First-principles data

C₁₁H₁₈BNO₅ (space group P2₁, monoclinic)
functional: r2SCAN+rVV10 shifted to the HSE06 gap
refractive index at 589 nm (at 38° from c): 1.58
refractive index at 589 nm (along b): 1.71
refractive index at 589 nm (at 52° from a): 1.76

CeOI₂ (space group R3m, rhombohedral)
functional: r2SCAN+rVV10 shifted to the HSE06 gap
refractive index at 589 nm (across c): 2.47
refractive index at 589 nm (along c): 3.10

LiPbClF₂ (space group Cmcm, orthorhombic)
functional: r2SCAN shifted to the HSE06 gap
refractive index at 589 nm (along a): 1.91
refractive index at 589 nm (along b): 1.81
refractive index at 589 nm (along c): 1.88

LiBaGdO₃ (space group Cmcm, orthorhombic)
functional: r2SCAN shifted to the HSE06 gap
refractive index at 589 nm (along a): 1.99
refractive index at 589 nm (along b): 1.94
refractive index at 589 nm (along c): 1.94